Q: What does r²SCAN+rVV10 give for the reaction Si-O + H2O → Si-OH + H-O of one molecule with one Si-O bond in x = 1.75 composition of a-SiOₓ modeled by Si40O70 (attack at the Si of one SiO4 unit, 1.63 Å bond taken as typical, leaving O shared by 2 Si with a bridging angle of 139°) (remark: not checked against measurements; the glass is a bond-switching model)?
A: The energy of the molecule beside the bond before it reacts (relative to the free gas and the empty glass) is -0.63 eV.

Q: What does r²SCAN+rVV10 give for clean amorphous InGaZnO4 with adsorbed WCl5 (undissociated, 0.86 molecules/nm²) (remark: partly dissociated, with a bond stretched by over 18%; one small patch, and a learned potential made the glass; a bond of the surface opens)?
A: The net Bader charge on the adsorbate is -0.20 e, the vacuum level shift on adsorption is 0.23 eV and the magnitude of the adsorbate's Hirshfeld spin moment is 1.01 μB.

Task: estimate the HSE06 on r²SCAN geometries result for an O atom (neighbours Zn at 1.95 Å (which has 4 O), Zn at 2.03 Å (4 O), Zn at 2.08 Å (3 O), In at 2.21 Å (5 O); 2.55 Å from the defect) at interstitial H (charge -1; as H on metal; nearest metals Zn at 1.7 Å, Zn at 1.8 Å, Zn at 2.7 Å, Zn at 3.1 Å and Zn at 3.2 Å) in amorphous In-Ga-Zn-O (In:Ga:Zn = 5:1:6) (remark: such values missed their lab check; a learned potential made the glass; usually not the lowest form at this charge).
Answer: quadrupole coupling C_Q of ¹⁷O -2.40 MHz and field-gradient asymmetry η 0.30

Task: estimate the transition-state theory on r²SCAN+rVV10 result for the reaction O-H* + Ru(cymene)(chd) → O-Ru(cymene)(chd·H)* (Ru(cymene)(chd) = (1,3-cyclohexadiene)(p-cymene)ruthenium) at a full inhibitor layer of bis(dimethylamino)dimethylsilane (bound by SiMe2(NMe2)2 + H* → SiC4H12N* + C2H7N; 2.1 per nm²) on a-SiO2 with an OH site density of 4.1 sites/nm² (1.45 nm² surface unit cell, gas-phase pressure of 10 Pa) (remark: not checked against measurements; an unconfirmed saddle; one patch of a glass that a learned potential made; the product can fall back, so it assumes a further step that takes 1 s; the slab has a lower form; with estimated vibrations).
Answer: log10 of the net rate per site in s⁻¹, ignoring competing reactions (150 °C) -24.1, log10 of the net rate per site in s⁻¹, ignoring competing reactions (250 °C) -22.6 and log10 of the net rate per site in s⁻¹, ignoring competing reactions (350 °C) -21.6

Q: What does ωB97M-V//ωB97X-D3(BJ) give for gaseous Hf(NMe2)3(OMe) (name: tris(dimethylamido)(methoxo)hafnium) (remark: not checked against measurements)?
A: The vertical ionization energy is 7.76 eV and the adiabatic ionization energy is 7.02 eV.

Task: estimate the HSE06 on r²SCAN geometries result for an O atom (bonded to 3 In; 2.46 Å from the defect) at an O vacancy holding two H (charge +2; as one H on metal and a hydroxyl; the missing O was bonded to 4 In; nearest metals In at 2.1 Å, In at 2.2 Å, In at 2.3 Å, In at 2.7 Å and In at 3.6 Å) in amorphous In-Ga-Zn-O (In:Ga:Zn = 4:1:1) (remark: such values missed their lab check; a learned potential made the glass; includes a lasting rearrangement of the glass).
Answer: quadrupole coupling C_Q of ¹⁷O 5.78 MHz

Q: What does PBEsol (partly with r²SCAN force constants) + T-matrix and Boltzmann transport give for Al-site Au in α-Al2O3 in R-3c (charge state -2, off-center Au, free-carrier scattering neglected, defect concentration 1×10²⁰ cm⁻³) (remark: the same calculation in r2SCAN missed its lab check on dopants that give free carriers; the defect's scattering is probably a little low)?
A: The lattice thermal conductivity at 300 K (perpendicular to c) is 22.6 W/(m K) and the lattice thermal conductivity at 300 K (along c) is 23.5 W/(m K).

Task: estimate the r²SCAN with HSE06 band edges result for Sr-site P in cubic SrTiO3 (dopant-favourable growth limit, (Δμ_P, Δμ_Sr) = (-0.18, -3.49) eV with respect to the elements) (remark: not checked against measurements).
Answer: formation energy with Fermi level at valence band top (charge +3) -5.86 eV, formation energy with Fermi level at valence band top (charge +1) -0.90 eV and formation energy with Fermi level in mid gap -0.87 eV

Q: What does optB88-vdW//rev-vdW-DF2 give for the reaction MoF* + H* → Mo* + HF* on Mo(321) (remark: this method puts whole depositions too far uphill)?
A: The reaction energy (each species adsorbed separately) is 1.99 eV.

Q: What does r²SCAN give for the polar Pca2₁ phase of Hf0.5Zr0.5O2 with 6.25 cat.% Sb and compensating vacancies on 1.56% of O sites (no applied stress, Hf15Zr15Sb2O63 quasirandom supercell (one configuration), homogeneous reversal via polar-spacer layer interchange) (remark: not checked against measurements; another path to the same state is lower)?
A: The switching barrier is 67.8 meV per formula unit.

Q: What does r²SCAN give for wurtzite AlN with Ca on 8.33% of the cation sites and Hf on 8.33% of the cation sites ((0001) film at -2% biaxial strain, one quasi-random Al40Ca4Hf4N48 cell) (remark: the same calculation in r2SCAN+rVV10 missed its lab check)?
A: The optical permittivity perpendicular to c is 4.56 and the optical permittivity along c is 4.81.

Task: estimate the rev-vdW-DF2 result for the reaction CH2NH* → CHNH* + H* on Cu(111).
Answer: C-H distance in the transition state (breaking bond) 1.58 Å, magnitude of the transition state's imaginary frequency (rigid slab) 1031 cm-1, net Bader charge on the adsorbate in the transition state -0.37 e and zero-point correction to the forward barrier -0.20 eV